Ge0.2Te0.3Se0.5 glass was studied in r2SCAN+rVV10 (remark: a learned potential made the glass), where its harmonic heat capacity (500 K) equals 0.266 J/(g K) and its harmonic heat capacity (600 K) equals 0.267 J/(g K).
Within r2SCAN+rVV10, Hf0.78La0.22OxNy glass (N/(N+O) = 0.44) (remark: a learned potential made the glass) is found to have a mean Born charge (Hf) of 4.68 e, a mean Born charge (La) of 4.32 e, a mean Born charge (N) of -3.27 e and a mean Born charge (O) of -2.74 e.
amorphous W35Ni25P25B15 was studied in DFT (r2SCAN) (remark: a learned potential made the glass), where its harmonic heat capacity (100 K) equals 0.134 J/(g K), its harmonic heat capacity (150 K) equals 0.181 J/(g K), its harmonic heat capacity (200 K) equals 0.210 J/(g K), its harmonic heat capacity (250 K) equals 0.229 J/(g K), its harmonic heat capacity (300 K) equals 0.242 J/(g K) and its harmonic heat capacity (400 K) equals 0.257 J/(g K).
amorphous Ta47Lu27Hf26 oxide was studied in r2SCAN+rVV10 (remark: a learned potential made the glass; this method failed its lab check; its conductivities tend to be low), where its Allen-Feldman thermal conductivity at 300 K equals 0.711 W/(m K) and its thermal diffusivity at 300 K equals 0.300 mm²/s.
Si0.36N0.28C0.2H0.16 glass (ρ = 2.019 g/cm³) was studied in r2SCAN+rVV10 (remark: a learned potential made the glass), where its harmonic heat capacity (100 K) equals 0.195 J/(g K), its harmonic heat capacity (150 K) equals 0.362 J/(g K), its harmonic heat capacity (200 K) equals 0.522 J/(g K), its harmonic heat capacity (250 K) equals 0.664 J/(g K), its harmonic heat capacity (300 K) equals 0.786 J/(g K) and its harmonic heat capacity (400 K) equals 0.971 J/(g K).
Si0.93H0.07 glass (ρ = 2.280 g/cm³) was studied in r2SCAN+rVV10 (remark: a learned potential made the glass), where its Young's modulus equals 111.418 GPa, its mean bond length equals 2.353 Å, its formation energy equals 0.252 eV/atom and its pressure equals 0.635 GPa.
Within hybrid DFT (HSE06), a Br interstitial (Br_i) in Si–N glass (42.9 at.% Si and 57.1 at.% N) (remark: this method missed its lab check in oxides; a learned potential made the glass) is found to have a standard deviation over sites of the vertical level above valence band (charge +1 to 0) of 0.50 eV and a standard deviation over sites of the vertical level above valence band (charge 0 to -1) of 0.43 eV.
Within r2SCAN+rVV10, amorphous Sn7Se93 (remark: a learned potential made the glass; this method failed its lab check; its conductivities tend to be low) is found to have a Allen-Feldman thermal conductivity (100 K) of 0.122 W/(m K), a Allen-Feldman thermal conductivity (150 K) of 0.128 W/(m K), a Allen-Feldman thermal conductivity (200 K) of 0.130 W/(m K), a Allen-Feldman thermal conductivity (250 K) of 0.131 W/(m K), a Allen-Feldman thermal conductivity (400 K) of 0.132 W/(m K) and a Allen-Feldman thermal conductivity (500 K) of 0.133 W/(m K).
Si0.32B0.45N0.23 glass (ρ = 2.459 g/cm³) was studied in r2SCAN+rVV10 (remark: a learned potential made the glass; the alloy has partly unmixed; this method failed its lab check; its conductivities tend to be low), where its Allen-Feldman thermal conductivity (100 K) equals 0.412 W/(m K), its Allen-Feldman thermal conductivity (150 K) equals 0.625 W/(m K), its Allen-Feldman thermal conductivity (200 K) equals 0.783 W/(m K), its Allen-Feldman thermal conductivity (250 K) equals 0.896 W/(m K), its Allen-Feldman thermal conductivity (400 K) equals 1.08 W/(m K) and its Allen-Feldman thermal conductivity (500 K) equals 1.15 W/(m K).
Si-site B (BSi) in La0.1818Si0.1818O0.6364 glass was studied in hybrid DFT (HSE06) (remark: this method missed its lab check; a learned potential made the glass), where its standard deviation over sites of the vertical level above valence band (charge 0 to -1) equals 0.29 eV.
Ge19S8Se73 glass was studied in r2SCAN+rVV10 (remark: a learned potential made the glass), where its density equals 4.010 g/cm³, its Young's modulus equals 12.768 GPa, its mean coordination equals 2.377, its mean bond length equals 2.353 Å and its formation energy equals -0.089 eV/atom.
amorphous B48N39C8H5 at 3.013 g/cm³ was studied in r2SCAN+rVV10 (remark: a learned potential made the glass; the glass is under strong stress; this method failed its lab check; its conductivities tend to be low), where its Allen-Feldman thermal conductivity (600 K) equals 3.21 W/(m K).
Within r2SCAN+rVV10, La0.39Hf0.32Al0.29O1.66 glass (remark: a learned potential made the glass) is found to have a mean Born charge (Al) of 2.81 e, a mean Born charge (Hf) of 4.67 e, a mean Born charge (La) of 4.09 e and a mean Born charge (O) of -2.36 e.
non-crystalline Ni0.5W0.5 was studied in DFT (r2SCAN) (remark: a learned potential made the glass), where its harmonic heat capacity (500 K) equals 0.201 J/(g K) and its harmonic heat capacity (600 K) equals 0.202 J/(g K).
Al0.57Si0.43O1.715 glass was studied in r2SCAN+rVV10 (remark: a learned potential made the glass), where its density equals 2.70 g/cm³.
In0.57Hf0.25Al0.18O1.625 glass was studied in r2SCAN+rVV10 (remark: a learned potential made the glass), where its density equals 6.91 g/cm³.